the aqueous cleavage of the Si-Si bond of Si(OH)3-SiH3 (a cluster model of silicon) by HF, no further explicit waters, etchant at 1 mol/L, direct path with no adduct / ωB97M-V/C-PCM//B3LYP-D4 (remark: this method missed its lab check; the change with temperature is unreliable) / log10 of the Eyring rate constant per bond (s⁻¹) at 80 °C and 1 M etchant -12.4
aqueous cleavage of the Si-O bond of Si(OH)2-O in the ring Si(OH)2O(Si(OH)2O)2 (a cluster model of strained SiO2) by HF2⁻, with 3 extra explicit water molecules and 1 M etchant, via an associative route / LC-ωPBE-D3(BJ)/SMD//B3LYP-D4 (remark: this method missed its lab check; the change with temperature is unreliable) / log10 of the Eyring rate constant per bond (s⁻¹) at 80 °C and 1 M etchant 5.5
aqueous cleavage of the Si-Si bond of SiF-Si across the dimer of a nine-atom cage cut from Si(100) and capped with H (a cluster model of silicon) by F⁻, with 3 extra explicit water molecules and 1 M etchant, via an associative route / ωB97M-V/C-PCM//B3LYP-D4 (remark: this method missed its lab check; the change with temperature is unreliable) / log10 of the Eyring rate constant per bond (s⁻¹) at 80 °C and 1 M etchant 5.4
wet-etch step in which H₃PO₄ in water breaks the Sc-O bond of the Sc₂O₃ cluster model Sc(OH)₂(H₂O)-OSc(OH)₂(H₂O), 1 M etchant, 3 more waters treated explicitly, bond from the metal to the incoming group forms first / ωB97M-V/C-PCM//B3LYP-D4 (remark: this method missed its lab check; the change with temperature is unreliable; the metal has fewer neighbors than in many solids, so may react far more easily than its film; the metal may hold too few waters; ωB97M-V's barriers on metals are below measured ones; forms with a further bridge, which can be much lower, were left out) / log10 of the Eyring rate constant per bond (s⁻¹) at 80 °C and 1 M etchant 2.6 / log10 of the Eyring rate constant per bond (s⁻¹) at 160 °C and 1 M etchant 4.3